crystal	space group	system	observed	method	remark	result
chalcopyrite AgGaS2	I-42d	In substituting for Ga, 6.25% In	undoped AgGaS2 (I-42d): band gap 2.56 eV	HSE06 hybrid DFT	-	calculated widest gap near the Fermi level 2.172 eV; calculated gap between filled and empty levels 2.172 eV
ZrTaCoSi2(100) slab	I-4m2	slab thickness = 5.7 Å	-	HSE06 hybrid DFT	-	density of states within about 0.2 eV of the Fermi level 0.338 states/eV per atom; spin polarisation near the Fermi level 37.16 %; largest spin moment on one atom 1.755 μB
NdAlH6	R-3m	-	-	DFT (PBEsol)	-	density of states within about 0.4 eV of the Fermi level 0.678 states/eV per atom; spin polarisation near the Fermi level 99.99 %; largest spin moment on one atom 2.851 μB
ZnMoN2(11-20) slab	P63/mmc	slab thickness = 5.8 Å	-	HISS	-	ionization energy 4.43 eV
TaNi4Al5	P4/mmm	(101) surface, 11.2 Å film	-	HISS+SOC	doubtful: it includes the strain energy of another functional's geometry	surface energy 2.52 J/m²
NbV3Mo2Si4	Amm2	-	-	PET-MAD-S 1.6 (machine-learned potential)	-	formation energy -0.49 eV per atom
Y2Pt4InAl	-	(10-10) film, about 8 Å thick, with Ag for the outermost Pt	-	DFT (PBEsol)	-	work function 3.62 eV
PbCd5S3Se3	Cm	neutral sulfur vacancy (VS) (next to 2 Cd and 2 Pb), 36-site supercell	-	HSE06 hybrid DFT	-	calculated widest gap near the Fermi level 1.198 eV; calculated gap between filled and empty levels 1.198 eV